First-principles data

According to HSE06 hybrid DFT, a (101)-oriented surface of Hf4ZnGa in P4/mcc, tetragonal (4.0 Å film) (remark: doubtful: it includes the strain energy of another functional's geometry) has a surface energy σ of 1.85 J m-2.
At the r2SCAN meta-GGA level, the (001) surface of MgAu8Al2 in C2/m (12.4 Å film) shows a density of states within about 0.2 eV of the Fermi energy of 0.258 states/eV per atom.
At the r2SCAN meta-GGA level, Mn-site Cu in MnRh2Ga in Fm-3m, cubic (1 in 8) shows a substitution energy of 1.00 eV.
According to BLYP, a neutral Ca interstitial in SrCa2Pt in Pnma (32-atom cell, from the pure elements) (remark: doubtful: it includes the strain energy of another functional's geometry) has an E_f of 2.45 eV.
According to MACE-MPA-0 (machine-learned potential), RuCo5Ni4 in Pm, monoclinic has a formation energy per atom of 0.05 eV atom⁻¹.
According to HSE06 hybrid DFT, Sr3Sn2GeF18 in Immm, orthorhombic has a calculated bandgap energy of 7.99 eV.
At the DFT-LDA level, CuAgTlAlS4 in I-4, tetragonal shows an elastic constant C44 of 31.73 GPa, a highest Γ-point phonon frequency of the simulation cell of 432.0 cm-1, a ν_H of 0.362, a polycrystalline P-wave velocity of 4.500 km/s, a polycrystalline shear wave velocity of 2.095 km/s and a Debye temperature (elastic) of 254.9 K.
At the GGA-PBEsol level, Nb substituting for Ge in A15 Mo3Ge in Pm-3n (12.5% Nb) shows a density of states within about 0.4 eV of the Fermi energy of 0.564 states/eV per atom.
According to r2SCAN meta-GGA, a (100)-oriented surface of La2Sb in I4/mmm, tetragonal (4.6 Å film) has a density of states within about 0.2 eV of the Fermi energy of 1.766 states/eV per atom.
At the HSE06 hybrid DFT level, Cr2RhN in R3m, rhombohedral shows a calculated bandgap energy of 0.00 eV.
According to GGA-PBEsol, ZrHfPd2 in Cmmm, orthorhombic has a Debye temperature (elastic) of 212.9 K.
At the HSE06 hybrid DFT level, a neutral vacancy on the Nb sublattice in Ba2BiNbO6 in I4/m, tetragonal (40-atom cell) (remark: doubtful: a missing or small moment may come from starting with too little spin, or none) shows a calculated occupied-unoccupied gap of 0.000 eV.
According to GGA-PBEsol, Ti2AgAl3 in Cmmm, orthorhombic has a compression modulus of 119 GPa.
According to optB88-vdW, a neutral Li interstitial in LaHCl2 in P63/mmc (32-atom cell, from the pure elements) has an E_f of 0.14 eV.
According to r2SCAN meta-GGA, O-site P (2-fold site) in Ba3As2O8 in R-3m, rhombohedral (1 in 16) has a total spin moment m_s of the cell of 1 μB.
At the r2SCAN meta-GGA level, Ti3Pt3Ge2Si in Imm2, orthorhombic shows a unit-cell parameter a of 4.184 Å, a length of lattice vector b of 12.56 Å, a c of 5.922 Å, a density ρ of 9.627 g/cm^3, a mean nearest-neighbor separation of 2.538 Å and a min. internuclear distance of 2.511 Å.
Measurements on CuCNS (β, R3m) find an optical gap of 3.6 eV (p-type, absorption edge at 345 nm, diffuse reflectance). According to GGA-PBEsol, Cu-site vanadium in 3R β-CuCNS (6.25% V) has a calculated largest energy gap near the Fermi level of 0.733 eV and a calculated occupied-unoccupied gap of 0.000 eV.
According to HSE06 hybrid DFT, Pt-site In in L11 PtCu (1 in 16) has a substitution energy of -0.19 eV.
According to HSE06 hybrid DFT, a (10-11)-oriented surface of CaTiO3 in R-3, rhombohedral (17.4 Å film) has an electron affinity χ of 0.93 eV.
At the r2SCAN meta-GGA level, BaSr3Ir4 in Pm, monoclinic shows a mean Ba–neighbor distance (13 nearest neighbors) of 3.635 Å and a mean Sr–neighbor distance (13 nearest neighbors) of 3.604 Å.
According to r2SCAN+D3(BJ)-ATM, a (010)-oriented surface of NbVC in C2/m, monoclinic (7.5 Å film) (remark: doubtful: it includes the strain energy of another functional's geometry) has a surface energy σ of 3.34 J m-2.
At the r2SCAN meta-GGA level, a film with its surfaces parallel to the (100) planes of Fe2Co3Ni2 (about 8 Å thick (on the ordered crystal's own axes), with Ru for the outermost Fe) shows a magnetization M of 1.76 Bohr magnetons per atom.
At the AM05 level, a neutral B interstitial in Ru2CuAl3 in P4/nmm (24-atom cell, from the pure elements) (remark: doubtful: it includes the strain energy of another functional's geometry) shows an E_f of 3.00 eV.
According to GGA-PBEsol, Pd substituting for Al in Ti5Al2C3 in R-3m (1 in 8) has a substitution energy of 0.44 eV.
According to GGA-PBEsol, a (100)-oriented surface of Sc4TiSb5 in I4/mmm, tetragonal (8.1 Å film) has a vacuum work function of 4.18 eV.
At the HSE06 hybrid DFT level, a (110)-oriented surface of Ni2Ge3O8 in C2/m, monoclinic (4.9 Å film) shows an electron affinity χ of 4.09 eV.
At the r2SCAN meta-GGA level, USiS in P4/nmm, tetragonal shows a density of states within about 0.4 eV of the Fermi energy of 0.884 states/eV per atom, a spin polarisation of the electronic states near the Fermi level of 58.99 % and a max. atomic spin moment m_s of 1.816 μB.
At the DFT-LDA level, a sheet of Zr2S3Se in C2/m (2 layers) shows a calculated min. direct gap of 0.712 eV.
According to GGA-PBEsol, Co-site Rh (next to 6 Co, 5 Ni and 1 Pd) in Co3PdNi4 in Pm, monoclinic (1 in 12) has a density of states within about 0.4 eV of the Fermi energy of 1.228 states/eV per atom, a spin polarisation of the electronic states near the Fermi level of -65.84 %, a total spin moment m_s of the cell of 31.87 μB and a max. atomic spin moment m_s of 1.817 μB.
At the PET-OMat-S (machine-learned potential) level, Rh2CoNi5Ag4 in P1, triclinic shows a compression modulus of 145 GPa.
According to DFT-LDA, a sheet of InSbS4 in P2/m (1 layer) (remark: doubtful: it includes the strain energy of another functional's geometry) has a formation energy per atom of -0.33 eV atom⁻¹.
According to PET-OMat-S+D3(BJ) (machine-learned potential), Cu-site Zn in CuAu-ordered CuAlSe2 in P-4m2, tetragonal (1 in 8) has a substitution energy of 0.06 eV.